[RPBE ΔSCF on r²SCAN+rVV10 geometries] 0.25 ML O(hcp)/Ru(0001)-(2×2), surface Ru atom (bonded to 9 Ru, and to O of the adsorbate; 1.2 Å below the adsorbate-free surface's top heavy atom) beside intact adsorbed acetic acid, coverage 0.99 per nm²: ruthenium 3d5/2 electron binding energy below the Fermi level after calibration against a single experimental peak = 279.76 eV, Ru 3d5/2 chemical shift referenced to the substrate's own Ru 3d5/2 line = -0.23 eV